Task: estimate the DFT (r2SCAN) result for Co3Si2 (space group R-3m, rhombohedral).
Answer: E_f -0.26 eV atom⁻¹

Task: estimate the DFT (LDA) result for MgZrZn2 (space group P4/mmm, tetragonal) (remark: doubtful: it includes the strain energy of another functional's geometry).
Answer: E_f -0.20 eV atom⁻¹

Task: estimate the PET-OMat-S (machine-learned potential) result for Ta2WRu2 (space group I4mm, tetragonal).
Answer: E_f -0.10 eV atom⁻¹

Q: What does PET-MAD-S 1.6 (machine-learned potential) give for YRuGe3 (space group I4mm, tetragonal)?
A: The E_f is -0.53 eV atom⁻¹.